When aluminum vacancy near the Al2O3/Al0.25Ga0.75N(0001) interface (Al0.25Ga0.75N side of interface 2, the N-face (000-1) of Al0.25Ga0.75N facing Al2O3, 4.1 Å in, 4 N neighbours) is calculated with HISS (remark: one site in one model; a metastable level in HSE06; a broken-symmetry spin state; the same calculation in HSE06 missed its lab check), the defect transition level (+1/0) above EV of Al0.25Ga0.75N is 1.46 eV.
We ran HISS on O_i near the SiO2/Al0.25Ga0.75N interfaces (polar faces of Al0.25Ga0.75N) (0.3 Å into the amorphous SiO2 from interface 2, the N face, (000-1), of Al0.25Ga0.75N against SiO2, bonded to 1 Ga + 1 O + 1 Si at charge +2, bonded to 1 Ga + 1 Si at charge -2) (remark: one site in one model; a metastable level in HSE06; the defect moves or rebonds away from this site; its depth differs with its charge; the same calculation in HSE06 missed its lab check) and found that its defect transition level (0/-1) above EV of Al0.25Ga0.75N is 3.39 eV.
When a Ga vacancy near the interface of Si3N4 on the polar faces of Al0.25Ga0.75N (5.8 Å into the Al0.25Ga0.75N from interface 1, the metal face, (0001), of Al0.25Ga0.75N against Si3N4, at a site bonded to 4 N) is calculated with TASK (remark: one site in one model; a metastable level in HSE06; a broken-symmetry spin state; the same calculation in HSE06 missed its lab check), the defect transition level (+1/0) above EV of Al0.25Ga0.75N is 0.30 eV.